DFT results

We ran r²SCAN on RbInMo2O8 (space group P-3) and found that its bulk modulus is 12 GPa. When PtPb2 (space group I4/mcm) is calculated with r²SCAN+rVV10, the bulk modulus is 89 GPa. We ran r²SCAN on La2RhTl8 (space group P4/mmm) and found that its bulk modulus is 57 GPa. We ran r²SCAN on Li4SnS4 (space group I-42m) and found that its bulk modulus is 31 GPa. We ran r²SCAN+rVV10 on CsPaS3 (space group Pm-3m) and found that its bulk modulus is 70 GPa. We ran GGA-PBE on V3B4 (space group Immm) and found that its bulk modulus is 279 GPa. When CsV2F7 (space group Cmcm) is calculated with r²SCAN+rVV10, the bulk modulus is 42 GPa. When HfMoSi (space group Pnma) (spin polarization neglected) is calculated with GGA-PBE, the bulk modulus is 187 GPa. When half-Heusler LiAlSi is calculated with r²SCAN, the bulk modulus is 67 GPa. When CsAgHfTe3 (space group P2_1/m) is calculated with r²SCAN+rVV10, the bulk modulus is 26 GPa. When half-Heusler LiInSn (space group F-43m) is calculated with r²SCAN, the bulk modulus is 40 GPa. We ran r²SCAN on Lu4IrAu3 (space group Im-3m) and found that its bulk modulus is 119 GPa. When Tl2HgSiSe4 (space group I-42m) is calculated with r²SCAN+rVV10, the bulk modulus is 33 GPa. We ran GGA-PBE on Nb7Sn (space group Im-3m) and found that its bulk modulus is 168 GPa. We ran r²SCAN+rVV10 on CrOBr (space group Pmmn) and found that its bulk modulus is 50 GPa. We ran r²SCAN on Li4CaEuPb2 (space group P4/mmm) and found that its bulk modulus is 32 GPa. When LuRh4B4 (space group P42/nmc) is calculated with GGA-PBE, the bulk modulus is 235 GPa. We ran r²SCAN on EuPdAs (space group P6_3/mmc) and found that its bulk modulus is 80 GPa. When VMn2Sb3 (space group R-3c) is calculated with r²SCAN, the bulk modulus is 59 GPa. We ran r²SCAN on LaYCu2Se4 (space group P3m1) and found that its bulk modulus is 63 GPa. When TiMoAl6 (space group P4/mmm) is calculated with r²SCAN, the bulk modulus is 134 GPa. When Ba2Pb (space group Fm-3m) is calculated with r²SCAN+rVV10, the bulk modulus is 20 GPa. We ran r²SCAN on MgV2O6 (space group C2/c) and found that its bulk modulus is 60 GPa. When Cr3Ir (space group Pm-3n) (spin polarization neglected) is calculated with GGA-PBE, the bulk modulus is 277 GPa. We ran r²SCAN+rVV10 on AgBiS2 (space group R-3m) and found that its bulk modulus is 73 GPa. When MgAg3Au2 (space group R32) is calculated with r²SCAN, the bulk modulus is 109 GPa. When NiSb2O4 (space group P42/mbc) is calculated with r²SCAN+U, the bulk modulus is 65 GPa. When Ni3CoO4 (space group R-3m) is calculated with r²SCAN, the bulk modulus is 213 GPa. We ran r²SCAN on SrSn (space group Cmcm) and found that its bulk modulus is 36 GPa. We ran r²SCAN on MnCoBe4 (space group P63mc) and found that its bulk modulus is 154 GPa. When NiIr (space group I4_1/amd) is calculated with GGA-PBE, the bulk modulus is 280 GPa. When Cr6GeSe (space group Pm-3) is calculated with GGA-PBE, the bulk modulus is 224 GPa.